Simulation summary

## ScMg6Ag (P4/mmm)
DFT-r2SCAN results
worst-axis resistivity scaling figure of merit ρ0 × λ: 20.2 ×10⁻¹⁶ Ω m²

## Au₅RhY₆ (Immm, #71)
DFT-r2SCAN results
formation energy: -0.9 eV per atom

## CoSc₂Zn (Cmcm, #63)
DFT-r2SCAN results
zz component of the Sc electric-field-gradient tensor in its principal axis system: -0.66 ×10²¹ V/m²
EFG asymmetry (Sc): 0.91
magnitude of e²qQ/h at the Sc site: 3.54 MHz
highest zero-field quadrupole resonance frequency of the Sc nuclei: 0.691 MHz
zz component of the Co electric-field-gradient tensor in its principal axis system: 1.17 ×10²¹ V/m²
EFG asymmetry (Co): 0.80

## C₄H₄CaO₆ (C2/c, #15)
r2SCAN+rVV10 results
mh at 3° to [001]: 2.5 m₀
effective mass of holes in the b direction: 7.7 m₀
hole effective mass at 3° from the a* axis: 17 m₀

## orthorhombic O₃PrSc
DFT-r2SCAN results
remark: 4f levels left out
band-gap shift per unit pressure: 12.8 meV/GPa
calculated dE_g/d ln V: -2.19 eV
calculated slope of the minimum direct gap vs. ln(V/V0): -2.19 eV
bulk modulus (K): 172 GPa

## Cl₆CsRbU (P-31c, #163)
r2SCAN+U results
U spin moment magnitude (with SOC): 1.77 μ_B
total spin magnetic moment with spin-orbit coupling: 1.90 μB per formula unit

## C₁₁H₉AuCl₃N (P-1, #2)
r2SCAN+rVV10 results
density-of-states mass of conduction electrons: 15 m₀
NC (300 K): 1.5e+21 cm^-3
energy offset of the second conduction band from the first: 0.00 eV
hole mass: 14 m₀
DOS effective mass m*_DOS (holes): 10 m₀
valence-band effective DOS at 300 K: 7.9e+20 cm^-3

## Li4Mn3Sn(PO4)4 (Pm)
r2SCAN+U results
formation energy: -2.4 eV per atom

## Al₂Cl₈Ge (C2/m, #12)
r2SCAN with spin–orbit coupling results
spin splitting ΔEVB: 0.00 meV
valence-band linear Rashba/Dresselhaus spin-splitting coefficient: 0.00 eV Å
spin-splitting energy ΔE (CB): 0.00 meV
SOC-induced spin-splitting parameter α (conduction band): 0.00 eV Å

## AuMg₆Pd₂ (P4₂/mnm, #136)
DFT-r2SCAN results
shear modulus of elasticity: 30.4 GPa
Young modulus: 79.5 GPa
Poisson ratio: 0.31
crystal density: 5.69 g/cm³
bulk modulus (K): 68.9 GPa
AU: 0.81

## CsKRuO4 (P21/m)
DFT-HSE06 results
calculated smallest direct band-gap energy Eg,dir: 2.70 eV

## Co₃GeZr₂ (R-3m, #166)
DFT-r2SCAN results
formation energy: -0.3 eV per atom

## NiCl₂·2H₂O (C2/m, #12)
DFT-HSE06 results
largest absolute integrated magnetization in any Ni atomic sphere: 1.69 μ_B

## AgCaMg (Cmcm, #63)
DFT-r2SCAN results
first-neighbor distance r(Mg–Ag): 2.87 Å
first-neighbor distance r(Ca–Ag): 3.16 Å

## C₁₂H₁₀Cl₂N₂Zn (P-1, #2)
r2SCAN with spin–orbit coupling results
r2SCAN gap with SOC: 2.49 eV

## Cu₄Na₂S₃ (C2/m, #12)
DFT-r2SCAN results
shear modulus of elasticity: 23.1 GPa
Young modulus: 60.8 GPa
Poisson ratio: 0.32
crystal density: 4.48 g/cm³
bulk modulus (K): 54.4 GPa
AU: 0.71
expt.: density = 4.45 g/cm³ (Ag4K2S3 type, single crystal, directly measured density)

## Cu5ZnGa2 (I4/mmm)
DFT-r2SCAN results
zz component of the Zn electric-field-gradient tensor in its principal axis system: 2.60 ×10²¹ V/m²
EFG asymmetry (Zn): 0.00
magnitude of e²qQ/h at the Zn site: 7.66 MHz
highest zero-field quadrupole resonance frequency of the Zn nuclei: 2.30 MHz
zz component of the Ga electric-field-gradient tensor in its principal axis system: -1.51 ×10²¹ V/m²
EFG asymmetry (Ga): 0.00

## MgOScY₂ (P4/mmm, #123)
DFT-r2SCAN results
first-neighbor distance r(Sc–O): 2.22 Å
first-neighbor distance r(Y–O): 2.44 Å
first-neighbor distance r(Y–Mg): 3.30 Å

## Sr2AgZn (P21/m)
DFT-r2SCAN results
remark: metallic, and in good metals electrons carry most of the heat
bulk-to-shear modulus ratio: 2.43
vl: 3.06 km s⁻¹
transverse sound velocity: 1.58 km s⁻¹
vm: 1.77 km s⁻¹
θ_Debye: 166 K
κ_min: 0.35 W m⁻¹ K⁻¹

## Al₇Cu₂Mg₃ (R-3m, #166)
DFT-r2SCAN results
second-order elastic constant C11: 122 GPa
second-order elastic constant C12: 61.1 GPa
second-order elastic constant C13: 41.5 GPa
second-order elastic constant C33: 181 GPa
second-order elastic constant C44: 27.9 GPa
second-order elastic constant C14: -2.4 GPa

## Cs₄F₆Mn (R-3c, #167)
r2SCAN+U results
density-of-states mass of conduction electrons: 0.32 m₀
NC (300 K): 4.6e+18 cm^-3
separation between the lowest conduction band and the next one of the same spin: 0.62 eV
energy separation to the opposite-spin conduction band minimum: 0.11 eV
DOS effective mass m*_DOS (holes): 29 m₀
valence-band effective DOS at 300 K: 4e+21 cm^-3

## Ge₄La₃Zn₂ (C2/m, #12)
DFT-r2SCAN results
remark: metallic, and in good metals electrons carry most of the heat
bulk-to-shear modulus ratio: 1.41
vl: 4.72 km s⁻¹
transverse sound velocity: 2.85 km s⁻¹
vm: 3.15 km s⁻¹
θ_Debye: 330 K
κ_min: 0.72 W m⁻¹ K⁻¹

## FeGaMnNb (F-43m, #216)
DFT-r2SCAN results
Nb 4d orbital occupancy per atom: 4.5
EF-referenced center of mass of the occupied Nb 4d partial DOS: -2.59 eV
Mn 3d orbital occupancy per atom: 5.6
EF-referenced center of mass of the occupied Mn 3d partial DOS: -2.91 eV
Fe 3d orbital occupancy per atom: 6.7
EF-referenced center of mass of the occupied Fe 3d partial DOS: -2.65 eV

## Na₂O₁₃Ti₆ (C2/m, #12)
DFT-r2SCAN results
shear modulus of elasticity: 38.7 GPa
Young modulus: 106 GPa
Poisson ratio: 0.36
crystal density: 3.51 g/cm³
bulk modulus (K): 122 GPa
AU: 4.1

## Pt₂Sc₂Si (C2/c, #15)
DFT-r2SCAN results
Sc 3d PDOS at EF (states/eV/Sc atom): 0.62
Pt 5d PDOS at EF (states/eV/Pt atom): 0.12
Si 3p PDOS at EF (states/eV/Si atom): 0.27

## AlPd₂Pt₅ (Pbam, #55)
DFT-r2SCAN results
unscreened plasma frequency: 3.52 eV
RMS Fermi velocity: 2.43 ×10⁵ m/s
ρ0λ product: 11.5 ×10⁻¹⁶ Ω m²
lowest plasma frequency ωp: 2.93 eV
Drude plasma energy (maximum over directions): 4.37 eV
ρ × λ (best axis): 8.50 ×10⁻¹⁶ Ω m²

## CsF₄Np (Pnma, #62)
r2SCAN+U results
formation energy: -3.8 eV per atom

## Br₆CsLiTh (P-31c, #163)
r2SCAN+rVV10 results
mean atomic volume: 40 Å³/atom

## NaPbPd (Fmmm, #69)
DFT-r2SCAN results
Re(ε) at 633 nm: -5.6
optical dielectric constant (imaginary part, 633 nm): 18

## Cu₂GeRh (Fmmm, #69)
DFT-r2SCAN results
Cu 3d PDOS at EF (states/eV/Cu atom): 0.20
Rh 4d PDOS at EF (states/eV/Rh atom): 0.83
Ge 4s PDOS at EF (states/eV/Ge atom): 0.069
Ge 4p PDOS at EF (states/eV/Ge atom): 0.52

## BiCuMo2O8 (P1)
DFT-r2SCAN results
second-order elastic constant C44: 53.4 GPa
second-order elastic constant C55: 49.8 GPa
second-order elastic constant C66: 48.3 GPa
second-order elastic constant C14: 13.2 GPa
second-order elastic constant C15: 14.5 GPa
second-order elastic constant C16: -8.3 GPa

## NbO₉P₃ (Cc, #9)
DFT-r2SCAN results
zz component of the Nb electric-field-gradient tensor in its principal axis system: -13.2 ×10²¹ V/m²
EFG asymmetry (Nb): 0.16
magnitude of e²qQ/h at the Nb site: 102 MHz
highest zero-field quadrupole resonance frequency of the Nb nuclei: 16.9 MHz